DFT results

Q: What does rSCAN give for orthorhombic Cs3H4Na (No. 47) (remark: doubtful)?
A: The hole mass (harmonic mean over directions) is 0.660 m_e.

Q: What does r2SCAN give for monoclinic Al2Cd2InO8Sc (No. 6) (at 3 GPa) (remark: doubtful)?
A: The hole mass (harmonic mean over directions) is 4.133 m_e.

Q: What does r2SCAN give for monoclinic dilead molybdate (No. 12) (+2% [010] uniaxial strain)?
A: The hole mass (harmonic mean over directions) is 2.280 m_e, the energy relative to the unstrained cell is 1.124 meV/atom and the uniaxial stress, positive in tension is 1.184 GPa.

Task: estimate the PBEsol result for rhombohedral Mg3O8Si2Zn (No. 166).
Answer: hole mass (harmonic mean over directions) 1.387 m_e

Task: estimate the PBEsol result for rhombohedral GaIn3P4 (No. 160) (-1.6% (0001) biaxial strain).
Answer: hole mass (harmonic mean over directions) 0.146 m_e, energy relative to the unstrained cell 5.767 meV/atom and mean in-plane stress, positive in tension -2.412 GPa

Q: What does GLLB-SC give for trigonal Ge2S5Sc2 (No. 164)?
A: The hole mass (harmonic mean over directions) is 0.439 m_e.

Task: estimate the SCAN result for trigonal CdPbSSe (No. 156) (+1% [11-20] uniaxial strain).
Answer: hole mass (harmonic mean over directions) 0.511 m_e

Task: estimate the PBE+U result for monoclinic GeO4Zr (No. 7) (in the unit cell of HfZrO4) (remark: doubtful).
Answer: hole mass (harmonic mean over directions) 2.364 m_e

Q: What does PBE give for monoclinic AlGa2N6Sc3 (No. 8) (-0.8% (100) biaxial strain)?
A: The hole mass (harmonic mean over directions) is 0.856 m_e, the energy relative to the unstrained cell is 1.581 meV/atom and the mean in-plane stress, positive in tension is -2.461 GPa.

Q: What does mBJ give for Cu2ScAlO4 (P2/m) (remark: doubtful)?
A: The hole mass (harmonic mean over directions) is 1.529 m_e.

Task: estimate the PBEsol result for WN2 (Fd-3m) (+3% uniaxial strain along [001]) (remark: doubtful).
Answer: hole mass (harmonic mean over directions) 0.203 m_e

Q: What does r²SCAN+D4 give for MgZnO2 (P3m1) (-2% biaxial strain in the (10-10) plane)?
A: The hole mass (harmonic mean over directions) is 1.274 m_e.